Computed values

Cs5AgBr4 (space group I4/mmm) by PET-OMat-S (machine-learned potential) → c<sub>44</sub> 2.63 GPa, Poisson's ratio ν<sub>H</sub> in the Hill approximation 0.285, polycrystalline longitudinal sound velocity 2.041 km s⁻¹, polycrystalline transverse sound velocity 1.119 km s⁻¹, Debye temperature from elastic constants 99.72 K
Ca2LuSbO6 (space group R-3) by MACE-MPA-0 (machine-learned potential) → c<sub>44</sub> 74.68 GPa, Poisson's ratio ν<sub>H</sub> in the Hill approximation 0.260, polycrystalline longitudinal sound velocity 6.277 km s⁻¹, polycrystalline transverse sound velocity 3.576 km s⁻¹, Debye temperature from elastic constants 499.5 K
magnesium boron nitride (space group P4/mmm, No. 123) by PET-MAD-S 1.6 (machine-learned potential) → c<sub>44</sub> 18.00 GPa, Poisson's ratio ν<sub>H</sub> in the Hill approximation 0.315, polycrystalline longitudinal sound velocity 8.148 km s⁻¹, polycrystalline transverse sound velocity 4.236 km s⁻¹, Debye temperature from elastic constants 640.5 K
ordered ZnS<sub>0.5</sub>Te<sub>0.5</sub> (space group I-42d, No. 122) by DFT (PBEsol) → c<sub>44</sub> 40.08 GPa, Poisson's ratio ν<sub>H</sub> in the Hill approximation 0.301, polycrystalline longitudinal sound velocity 4.410 km s⁻¹, polycrystalline transverse sound velocity 2.353 km s⁻¹, Debye temperature from elastic constants 274.3 K